At the optB88-vdW//r²SCAN+rVV10 level, the reaction [C2H5S]* + MoO2Cl2 → Cl* + [C2H5S]MoO2Cl* at a full inhibitor layer of ethanethiol (bound by EtSH → C2H5S* + ½ H2; 5.9 per nm²) on clean Mo(110) (1.54 nm² cell) (remark: not checked against measurements) shows a final-state energy with products adsorbed, relative to reactants at infinite separation of -1.23 eV and a reaction energy to the fully separated products, referenced to the separated reactants of 1.10 eV.
According to one-shot HSE06 on r²SCAN+rVV10 orbitals and geometries, a polar o-phase (Pca21) HfO₂ (110) film with 8 layers of metal ions and vacuum on both sides (polar axis c, 1×2 cell, bare) (remark: not checked against measurements) has a surface energy per unit area (mean of both faces) of 1.67 J/m2, an excess energy over the monoclinic bulk crystal (space group P21/c) of 547.6 meV per cation and a parent bulk phase energy with the monoclinic (P21/c) bulk set to zero of 71.9 meV per cation.
At the transition-state theory on RPBE//r²SCAN+rVV10 level, the etch step (*Si)Ge(OH)3 + HCl(g) → *SiH + GeCl(OH)3(g) (HCl breaking the last Ge-Si back bond) on slab of Si(111) whose top-layer atoms are each capped with one H (1.15 nm² cell) (remark: r2SCAN+rVV10 missed its lab check on barriers) shows a log10 of the rate of passage through the TS in s⁻¹ per free site from the gas-phase reactant at 1 Torr and 25 °C of -27.8, a log10 of the rate of passage through the TS in s⁻¹ per free site from the gas-phase reactant at 1 Torr and 250 °C of -15.3, a log10 of the rate of passage through the TS in s⁻¹ per free site from the gas-phase reactant at 1 Torr and 600 °C of -8.5 and a log10 of the elementary-step rate constant in s⁻¹ from the adsorbed state at T = 25 °C of -19.3.
At the optB88-vdW//rev-vdW-DF2 level, Ta(NH₃)Br₄ on N-terminated ε-TaN(10-11) (remark: the same calculation in rev-vdW-DF2 missed its lab check; some starts fell apart, so it may be short-lived) shows an E_f (vs. Ta(s), HBr(g), NH₃(g), H₂(g)) of -8.88 eV.
According to hybrid DFT (HSE06), an O vacancy in a stack of amorphous Al2O3 between W(110) electrodes with 6.2 more O per nm² (1.3 Å from the electrode's outer plane at interface 1, at a site bonded to 1 Al + 3 W, 8.8×10¹³ per cm²) (remark: one site in one model; includes a wider rearrangement of the stack; not checked against measurements) has an E_form (E_F = electrode Fermi level, μ referenced to molecular O₂) of 3.94 eV, a gettering energy of this site's O into interior interstitial sites of the electrode (negative = favorable) of 4.70 eV and an energy to move O from this site to the nearer interface (negative if favorable) of -0.24 eV.
According to r²SCAN+rVV10 with HSE06 band edges, a magnesium dopant on a cadmium site in hexagonal cadmium sulfide has an only stable charge state of 0.00 e.
At the dielectric-dependent range-separated hybrid r²SCAN level, substitutional CH at the Te site in a freestanding GaTe monolayer (remark: the defect holds the carrier little better than the perfect sheet does; a charge is only barely stable; such values missed their lab check) shows a trap level E_t − E_v (+1/0) of 0.19 eV, a trap depth E_c − E_t (+1/0) of 2.65 eV and a Fermi-level position of the +1/0 charge-state transition, with the vacuum level as zero of -5.90 eV.
At the HSE06 ΔSCF on r²SCAN+rVV10 geometries level, an F atom (in F2N; bonded to N; one of 2 alike) of reacted NF3 (split into CH3F2N (with CH3 from the slab, with no bond to the surface) and F (on Si)) on α-cristobalite SiO₂(101) surface with 4.9 Si-CH₃ groups per nm² (coverage 0.61 per nm²) (remark: not checked against measurements; other products may be lower) shows a F 1s BE shift (reference: F attached to N in NF₃ vapor) of -2.88 eV.
According to transition-state theory on optB88-vdW//r²SCAN+rVV10, the reaction C5H9O2* + H2O → tBuCOOH + OH* at a full inhibitor layer of pivalic acid (bound by tBuCOOH + NH2* → C5H9O2* + NH3; 3.4 per nm²) on amorphous Si3N4 with 4.3 NH2 and 4.3 NH per nm² (1.16 nm² cell, gas at 10 Pa) (remark: r2SCAN+rVV10 missed its lab check on layers' densities and losses; its edge-sharing tetrahedra may be unusually reactive; one patch of a glass that a learned potential made; the slab has a lower form) has an Arrhenius desorption energy E_des of the gaseous product, T = 250 °C of 1.05 eV and a log10(k_des/s⁻¹) of the gaseous product at 250 °C of 7.6.
According to r²SCAN+rVV10//rev-vdW-DF2, formation of NH₂* and HF* from NH₃* and F* on Ni-terminated δ-Ni₂Si(100), axes chosen so that b < a < c (remark: the same calculation in rev-vdW-DF2 missed its lab check) has an E_a relative to separately adsorbed reactants of 1.11 eV.
At the r²SCAN+SOC + Boltzmann transport with a constant relaxation time level, LaNiSn [Pnma] (r2SCAN structure, axes b < c < a) (remark: the same calculation in r2SCAN missed its lab check on Hall coefficients for a constant mean free path) shows an ordinary Hall coefficient for B ∥ a and ω_cτ ≪ 1 at 295 K (R_H < 0 for electrons) of 6.94 ×10⁻¹⁰ m³/C, a weak-field ordinary Hall coefficient at 295 K with the magnetic field along the b axis of 4.07 ×10⁻¹⁰ m³/C, an initial slope dρ_H/dB of the ordinary Hall resistivity at 295 K for B ∥ c (negative if electron-like) of 1.42 ×10⁻¹⁰ m³/C and an orientationally averaged weak-field ordinary Hall coefficient at 295 K of 4.14 ×10⁻¹⁰ m³/C.
According to LAK on r²SCAN geometries, an O atom (of a hydroxyl; neighbours Zn at 2.06 Å (which has 4 O), In at 2.24 Å (6 O), In at 2.30 Å (6 O); H at 0.972 Å; 0.97 Å from the defect) at interstitial H (charge -1; as a hydroxyl; nearest metals Zn at 2.5 Å, In at 2.6 Å, In at 2.7 Å, In at 3.4 Å and In at 3.6 Å) in amorphous InGaZnO_x (In/Ga/Zn molar ratio 10/1/1) (remark: such values missed their lab check; a learned potential made the glass; it may ionize in a larger cell; metals trap two of the electrons, and in HSE06 such forms are almost never as stable as charge +1; includes a lasting rearrangement of the glass) has a ¹⁷O C_Q of -6.66 MHz and an electric-field-gradient (EFG) asymmetry η of 0.26.
At the ωB97M-V//ωB97X-D3(BJ) level, the gas-phase reaction HfCp2Cl2 + SiH(NH2)3 → HfHCpCl2 + Si(NH2)3(cyclo[CHCHCHCHCH]) (second reactant: a molecular model of a hydride on nitride; surface modeled: silicon nitride) shows an Eckart-barrier tunneling enhancement factor at the highest saddle point at 100 °C of 1, an Eckart-barrier tunneling enhancement factor at the highest saddle point at 200 °C of 1, an Eckart-barrier tunneling enhancement factor at the highest saddle point at 300 °C of 1 and an Eckart-barrier tunneling enhancement factor at the highest saddle point at 400 °C of 1.
At the r²SCAN+rVV10 level, an isolated slab with 4 metal-atom layers built from bulk P21/c Hf₀.₅Zr₀.₅O₂ in the (-111) orientation (Hf and Zr in alternate planes, bare) (remark: not checked against measurements) shows an effective co-ordination number of cation layer 1, counting inwards from each face and averaging the two of 5.8 and an effective co-ordination number of cation layer 2, counting inwards from each face and averaging the two of 6.8.
At the DFT (r2SCAN) level, a Ga atom (bonded to 4 O; 3.58 Å from the defect) at interstitial H (charge -1; as H on metal; nearest metals In at 1.8 Å, In at 2.3 Å, Ga at 3.2 Å, Zn at 3.5 Å and Ga at 3.5 Å) in low-density a-InGaZnO₄ (ρ = 5.53 g/cm³) (remark: not checked against measurements; a learned potential made the glass; usually not the lowest form at this charge; without the cell's charged background, about 0.2 eV higher per unit of positive charge; with the core hole its sign may differ) shows an initial-state ΔBE(Ga 1s) vs. the Ga mean in the defect-free film of -0.06 eV and an initial-state contribution to the Ga 1s binding energy shift, referenced to the same atom with no defect present of -0.17 eV.
At the ωB97M-V//ωB97X-D3(BJ) level, gaseous InMe(OH)⁻ (anion of: hydroxo(methyl)indium) shows a spin multiplicity of the ground state of 1.
At the ωB97M-V//ωB97X-D3(BJ) level, the gas-phase ion-pair formation e⁻ + BMe2I → BMe2⁺ + I⁻ + e⁻ (remark: not checked against measurements) shows a thermochemical threshold E_th(0 K) of 6.62 eV.
According to ωB97M(2)//PBE0-D3(BJ), the gas-phase reaction Y(NEtMe)3 + NH3 → Y(NH2)(NEtMe)2 + HNEtMe (remark: not checked against measurements) has an enthalpy of reaction at 298 K of -0.9 kJ/mol.
At the PBEsol on HSE06 geometries level, interstitial Fe in α-Al2O3 [R-3c] (charge -1, spin 1/2, about C1 symmetry, nucleus: Al with 6 O at 1.84 to 1.98 Å and 1 Fe at 2.26 Å, 2.26 Å from the atom with the most spin) (remark: this charge is never the stable one) shows a ²⁷Al C_Q of -8.92 MHz and a local spin population from Voronoi analysis of 0.004 electrons.
According to RPBE//rev-vdW-DF2, CHCHCHC adsorbed on Si-terminated ZrSi2(021) (axes c < a < b) (remark: the same calculation in rev-vdW-DF2 missed its lab check) has an E_f (vs. CH₄(g), H₂(g)) of 5.65 eV.
According to harmonic transition-state theory on RPBE//rev-vdW-DF2, C-N bond scission in adsorbed CN to give C* + N* on Al/Rh-terminated RhAl(110) has a log10 of the forward rate constant in s⁻¹ at 200 °C of -17.6, a log10 of the forward rate constant in s⁻¹ at 300 °C of -12.4, a log10 of the forward rate constant in s⁻¹ at 400 °C of -8.7 and a log₁₀(k_−1/s⁻¹), reverse step, per site with θ = 1 for each reacting adsorbate, T = 300 °C of 5.3.
At the rev-vdW-DF2 level, Ti6 cluster on defective freestanding 1L-MoS₂, with 1 of every 16 top-face S atoms missing (lowest form found, unreacted with the surface) (remark: the same calculation in r2SCAN+rVV10 missed its lab check; rests on an intact structure that is metastable against reacting with the surface; the flat form isn't level) shows an energy per atom relative to the bulk metal of 1.02 eV and an E_bind per atom, free-atom reference (positive = stable) of 4.36 eV.
According to r²SCAN+rVV10, Si on Te's site in alpha-GeTe [R3m] has a shortest Si–Ge bond length, q = -2 of 2.54 angstrom and a Si off-site displacement, q = -2 of 0.15 angstrom.
According to hybrid DFT (HSE06), a tungsten interstitial in tetragonal HfSiO₄ (hafnium silicate) [I4₁/amd, no. 141] (remark: a lower state may be missing; this method missed its lab check on levels) has a ZPL position for electron capture by a center of charge +3 of 4.00 eV, a Franck-Condon shift d_FC for capture of an electron by a center of charge +3 of 0.94 eV, an average phonon energy for electron capture in charge state +3 of 78 meV, a HR factor S, lower limit (e⁻ capture, charge state +3) of 12.0, a classical CC-diagram barrier to nonradiative electron trapping by a defect of charge +3 of 2.51 eV and an emission maximum assuming radiative electron capture by a center of charge +3 of 3.06 eV.
At the rev-vdW-DF2 level, Ni(CH₃CH(CH₃)NCHCHNC(CH₃)CH₃) bound to the mixed Al–Ni termination of NiAl(110) shows a Bader net charge Q_ads of -0.71 e, an adsorption-induced work function change at a coverage of one adsorbate per 1.64 nm² of -0.93 eV and a highest harmonic wavenumber of the adsorbate of 3098 cm-1.
At the r²SCAN+rVV10 level, a shorted capacitor of polar (Pca21) ZrO2 (001) between N-ended VN(111) electrodes (8 cation planes thick, rock-salt VN strained to fit the film, abrupt single-domain model, polarization counted from cubic fluorite, at the interface that the polarization points toward) (remark: not checked against measurements; the electrode is strained by up to 5.0%; an electrode reconstructed; the film reconstructed here) shows an area-normalised count of contacts from film zirconium to electrode vanadium of 26.3 per nm², a shortest Zr(film)–V(electrode) distance of 2.99 angstrom and an average Zr–V contact length (Zr in the film, V in the electrode) of 3.37 angstrom.
According to ωB97M-V//ωB97X-D3(BJ), gaseous AlMe2(nBu) (name: butyldimethylaluminium) (remark: the ion is at best metastable) has an Al-centred 3p character of the orbital holding the additional electron in the structurally relaxed anion of 52 %, an Al-centred 3s character of the orbital holding the additional electron in the structurally relaxed anion of 14 %, a H-centred 1s character of the orbital holding the additional electron in the structurally relaxed anion of 8 %, a C-centred 2p character of the orbital holding the additional electron in the structurally relaxed anion of 5 %, a C-centred 2s character of the orbital holding the additional electron in the structurally relaxed anion of 4 % and a portion of the geometry-optimised anion's extra-electron orbital falling outside the shells occupied in the free atoms of 17 %.
According to r²SCAN+rVV10//rev-vdW-DF2, cyclo[CH(SiCl₃)CHCHCHCH]* → Cp* + SiCl₃* (* = adsorbed) on Si-terminated tetragonal MoSi₂(112) (remark: not checked against measurements; the surface itself rearranges) has a reaction energy relative to isolated adsorbed species, without coadsorbate interactions of -0.11 eV.
At the scalar-relativistic r²SCAN level, the Sc + La system (two neutral atoms in free space) (lowest electronic state found, relative to the separate atoms) (remark: not checked against measurements; r2SCAN's free La atom has a configuration that isn't the lowest in CCSD(T)) shows a V(r = 1 Å) of 168.6 eV, a V(r = 1.1 Å) of 109.9 eV, a V(r = 1.2 Å) of 73.07 eV, a V(r = 1.3 Å) of 48.86 eV, a V(r = 1.4 Å) of 32.35 eV and a V(r = 1.5 Å) of 21.23 eV.
According to RPBE + Boltzmann transport, tetragonal CaPd₂P₂ (calcium palladium phosphide) [I4/mmm, no. 139] (remark: the same calculation in r2SCAN missed its lab check) has a ρ_a(673 K), phonon-limited of 78.7 μΩ cm, a phonon-limited electrical resistivity along c at 673 K of 30.6 μΩ cm and an average electrical resistivity over crystal directions at 673 K, phonon scattering only of 51.6 μΩ cm.
According to r²SCAN with HSE06 band edges, an iron interstitial in corundum-type gallium oxide (remark: a lower state may be missing; an unsure finite-size correction) has a ZPL position for electron capture by a center of charge +4 of 3.43 eV, a Franck-Condon shift d_FC for capture of an electron by a center of charge +4 of 0.79 eV, an average phonon energy for electron capture in charge state +4 of 70 meV, a HR factor S, lower limit (e⁻ capture, charge state +4) of 11.3, a classical CC-diagram barrier to nonradiative electron trapping by a defect of charge +4 of 2.20 eV and an emission linewidth at 300 K for electron capture by the +4 charge state of 0.59 eV.
According to ωB97M-V//ωB97X-D3(BJ), the gas-phase dissociation MoCp2Me2⁺ → MoCp2Me + CH3⁺ (remark: not checked against measurements) has an E_diss at 0 K of 5.71 eV.